- tetragonal Nb$_{3}$ZrC$_{4}$ (space group #139): SevenNet-l3i5 (machine-learned potential) (remark: without LO-TO splitting) highest phonon wavenumber at q = 0 (without LO–TO splitting) 602 1/cm
- tetragonal TiSrSb (space group #139), (110)-plane biaxial strain: +0.5%: MACE-MPA-0 (machine-learned potential) (remark: without LO-TO splitting) highest phonon wavenumber at q = 0 (without LO–TO splitting) 164 1/cm
- orthorhombic CuCa$_{2}$O$_{3}$ (space group #71), (100)-plane biaxial strain: +2%: MS0 DOS near E$_{F}$ (about ±0.2 eV) 0.117 states/eV per atom
- hexagonal CuBaSi (space group #187): DFT-r2SCAN DOS near E$_{F}$ (about ±0.2 eV) 0.718 states/eV per atom, mean Fermi velocity ⟨v$_{F}$⟩ 3.968 10⁵ m/s, direction-averaged Drude plasma frequency 4.304 eV, ab-plane unscreened plasma frequency 5.187 eV, Drude plasma energy ħω_p along the c axis 1.327 eV, ρ × λ (directional average) 17.13 10⁻¹⁶ Ω m²
- orthorhombic HfCdCu$_{2}$Se$_{2}$Te$_{2}$ (space group #42), (001)-plane biaxial strain: +0.5%: GLLB-SC theoretical minimum direct band gap 1.708 eV
- Ag2SiSe3 (space group P21/c): DFT-PBEsol ΔE$_{f}$ -0.2 eV per atom
- Li3PO4 (space group P-43m): B1WC theoretical minimum direct band gap 7.387 eV; vs experiment: Li3PO4 (γ, Pnma): band gap = 8.0 eV (single crystal)
- tetragonal ZrLaAs (space group #129): DFT-PBEsol B$_{0}$ 84 GPa